Simulation summary

Ge3Si (space group P3m1), neutral Si-on-Ge antisite (next to 3 Ge and 1 Si), 36-atom cell
functional: DFT-PBE
average nearest-neighbor outward relaxation at the defect site: -0.043 Å
max. displacement of host atoms: 0.048 Å

YScAlN3 (space group P3m1), neutral Al-on-Y antisite, 24-atom cell
functional: DFT-PBEsol
average nearest-neighbor outward relaxation at the defect site: -0.111 Å
max. displacement of host atoms: 0.398 Å

zinc-blende GaAs (space group F-43m), neutral Ga vacancy, 32-atom cell
functional: DFT-PBEsol
average nearest-neighbor outward relaxation at the defect site: -0.290 Å
max. displacement of host atoms: 0.290 Å

TiSiC2 (space group P63mc), neutral C vacancy (next to 1 Si and 3 Ti), 32-atom cell
functional: DFT-PBE
average nearest-neighbor outward relaxation at the defect site: -0.120 Å
max. displacement of host atoms: 0.171 Å

TaW$_{3}$S$_{4}$Se$_{4}$ (space group P3m1), V$_\text{S}^{0}$ center (site 3 of 4), 36 atoms/cell
functional: PBE+D3(BJ)
average nearest-neighbor outward relaxation at the defect site: -0.025 Å
max. displacement of host atoms: 0.028 Å

Sb4S4BrI3 (space group Pm), neutral I-on-S antisite (site 3 of 4), 24-atom cell
functional: PBE+D3(BJ)
average nearest-neighbor outward relaxation at the defect site: 0.223 Å
max. displacement of host atoms: 0.434 Å

TaWSe$_{4}$ (space group P-6m2), V$_\text{W}^{0}$ center, 24 atoms/cell
functional: rev-vdW-DF2
average nearest-neighbor outward relaxation at the defect site: 0.016 Å
max. displacement of host atoms: 0.071 Å

ordered Sn$_{0.125}$Si$_{0.375}$Ge$_{0.5}$ (space group Pmm2), Sn$_\text{Ge}^{0}$ center (next to 4 Si), 32 atoms/cell
functional: DFT-PBEsol
average nearest-neighbor outward relaxation at the defect site: 0.127 Å
max. displacement of host atoms: 0.129 Å

Cs$_{2}$RbAgF$_{6}$ (space group Fm-3m), Cs$_\text{Rb}^{0}$ center, 40 atoms/cell
functional: DFT-PBEsol
average nearest-neighbor outward relaxation at the defect site: 0.059 Å
max. displacement of host atoms: 0.088 Å

ordered YSc$_{0.5}$In$_{0.5}$N$_{2}$ (space group R3m), Y$_\text{In}^{0}$ center, 32 atoms/cell
functional: DFT-PBE
average nearest-neighbor outward relaxation at the defect site: 0.015 Å
max. displacement of host atoms: 0.046 Å

HfTaNb$_{2}$C$_{4}$ (space group P4mm), Hf$_\text{Ta}^{0}$ center, 32 atoms/cell
functional: DFT-r2SCAN
average nearest-neighbor outward relaxation at the defect site: 0.034 Å
max. displacement of host atoms: 0.045 Å

Hf2InC MAX phase (space group P63/mmc), neutral C vacancy, 32-atom cell
functional: DFT-r2SCAN
average nearest-neighbor outward relaxation at the defect site: 0.071 Å
max. displacement of host atoms: 0.073 Å